Calculated properties

AsLiMn₂O₆ (No. 146)
functional: r2SCAN
largest atomic moment: 4.02 μB
magnetisation: 0.24 T
lead of parallel spins over the best other order: -67 meV per magnetic atom

AcAu₂ (No. 141)
functional: PBEsol
volume: 26 Å³/atom

Hf₂NiP₂ (No. 194)
functional: r2SCAN
density: 10.21 g/cm³
energy above competing phases: -21 meV/atom
cohesive energy: 6.12 eV/atom
states at Fermi level: 0.14 per eV per atom

pyrite-type manganese diselenide (No. 205)
functional: HSE06
calculated least direct gap: 2.01 eV
density: 5.25 g/cm³

AlBaIO₂ (No. 20)
functional: r2SCAN+rVV10
formation energy: -2.9 eV/atom

YbBeSn (P63mc)
functional: r2SCAN
formation energy: -0.4 eV/atom

uranium(VI) oxide (UO₃) (No. 127), nonmagnetic calculation
functional: r2SCAN
formation energy: -3.2 eV/atom
lab value: UO3 (phase not stated): formation enthalpy = -294 kcal/mol (298 K)

Ac₃SbSe₃ (No. 161)
functional: r2SCAN+rVV10
volume: 31 Å³/atom